Computed values

At the MACE-MPA-0 (machine-learned potential) level, WMo [Cmmm] ((100) biaxial strain, ε∥ = -3%, ε⊥ = 0) shows an E_strained − E_unstrained of 79.38 meV/atom and an average of the two in-plane principal stresses (tension taken as positive) of -29.10 GPa.

At the PET-OMAD-S (machine-learned potential) level, a two-dimensional crystal of CuSnO2 (in-plane uniaxial ε = +1.6%, ⊥ shortest lattice translation, other dimensions kept constant) shows an E_strained − E_unstrained of 1.968 meV/atom and a uniaxial membrane stress (negative in compression) of 1.074 N/m.

According to PET-OMAD-S (machine-learned potential), Ni6GeSi [P4/mmm] (+2% biaxial strain parallel to (001)) has an E_strained − E_unstrained of 7.399 meV/atom and an average of the two in-plane principal stresses (tension taken as positive) of 5.245 GPa.

According to DFT (PBE), Ba3SrNb2O9 [P63/mmc] (-2.25% biaxial strain in the (0001) plane) has an E_strained − E_unstrained of 9.643 meV/atom and an average of the two in-plane principal stresses (tension taken as positive) of -4.038 GPa.

According to SevenNet-l3i5 (machine-learned potential), MgCdZnO3 [Cm] (+4.5% shear, axes [010] and [001]) has an E_strained − E_unstrained of 4.503 meV/atom and a stress in shear of 2.334 GPa.

At the PET-OMAD-S (machine-learned potential) level, a two-dimensional crystal of Pt2SSe3 (isotropic in-plane strain of -2%) shows an E_strained − E_unstrained of 7.524 meV/atom and an average in-plane stress (tensile positive) of -1.608 N/m.

At the PET-OMat-S+D3(BJ) (machine-learned potential) level, Bi2Sb2S3Se3 [R3m] (uniaxially strained by +1.5% along [1-100]) shows an E_strained − E_unstrained of 0.768 meV/atom and a uniaxial tensile stress (negative in compression) of 0.676 GPa.

At the MACE-MPA-0+D3(BJ) (machine-learned potential) level, GeSi5N8 [Pm] ((001) biaxial strain, ε∥ = +2%, ε⊥ = 0) shows an E_strained − E_unstrained of 14.18 meV/atom and an average of the two in-plane principal stresses (tension taken as positive) of 10.09 GPa.